Computed values

Q: What does RPBE//r2SCAN+rVV10 give for the etch step (*O)SiF3 + HF(g) + NH3(g) → *OH + NH3(g) + SiF4(g) (HF breaking the last Si-O back bond, with NH3 as the proton's relay; once the site has reacted with 2 HF) on amorphous SiO2 surface with 1.4 free OH/nm² (Si site with initial Si-F bond lengths of 1.56, 1.57 and 1.58 Å and Si-O of 1.59 Å, cleavage of the 1.59 Å bond, 1.45 nm² surface cell) (remark: r2SCAN+rVV10 missed its lab check on barriers; a barrierless path may exist; a higher saddle may lie on the way; one patch of a glass that a learned potential made; one site of one small amorphous model; the saddle covers only a later part of the step; the saddle covers only part of the step; the surface is metastable, as it has a lower form)?
A: The reverse barrier height measured from the adsorbed product state is 0.27 eV.

Q: What does RPBE//r2SCAN+rVV10 give for the etch step (*Si)SiF3 + HF(g) + NH3(g) → *SiH + NH3(g) + SiF4(g) (HF breaking the last Si-Si back bond, with NH3 as the proton's relay; once the site has reacted with 2 HF) on Si(111) capped by a monolayer of H, one on each topmost Si (1.15 nm² surface cell) (remark: r2SCAN+rVV10 missed its lab check on barriers)?
A: The backward barrier from an intermediate is 2.02 eV.

Task: estimate the r2SCAN+rVV10 result for the etch step (*N)2SiF2 + Cl(g) → (*N)SiClF2 + *N• (Cl• breaking the Si-N back bond, from the Si side; once the site has reacted with 1 HF) on amorphous Si3N4 with 4.3 F and 4.3 NH per nm² (four-coordinate silicon site, initial bond distances 1.58 and 1.58 Å to fluorine, 1.73 and 1.74 Å to nitrogen, 1.16 nm² cell) (remark: this method missed its lab check on barriers; a barrierless path may exist; a higher saddle may lie on the way; a lower path may exist; any barrier to the etchant's arrival is left out; its edge-sharing tetrahedra may be unusually reactive; one patch of a glass that a learned potential made; one site of one small amorphous model; semilocal DFT tends to lower or remove radicals' barriers; the product is barely a minimum; the saddle covers only a later part of the step; the saddle covers only part of the step; the surface is metastable, as it has a lower form).
Answer: Ea,rev 0.00 eV